Simulation summary

amorphous In2O3, O atom (bonded to 4 In; 3.07 Å from the defect) at an O vacancy holding one H (charge -1; as H on metal; the missing O was bonded to 3 In; nearest metals In at 1.4 Å, In at 1.9 Å, In at 2.3 Å, In at 3.1 Å and In at 3.8 Å) by LAK on r2SCAN geometries (remark: such values missed their lab check; a learned potential made the glass; metals trap two of the electrons, and in HSE06 such forms are almost never as stable as charge +1) -> electric quadrupole coupling constant C_Q of the O-17 nucleus 2.71 MHz
Ga-Zn-O in the amorphous phase (Ga:Zn at. ratio 2:1), O atom (bonded to 2 Ga and 1 Zn; 2.90 Å from the defect) at an O vacancy (charge 0; the missing O was bonded to 3 Ga; nearest metals Ga at 1.4 Å, Ga at 1.6 Å, Ga at 2.3 Å, Zn at 3.2 Å and Ga at 3.3 Å) by LAK on r2SCAN geometries (remark: such values missed their lab check; a learned potential made the glass) -> electric quadrupole coupling constant C_Q of the O-17 nucleus 5.43 MHz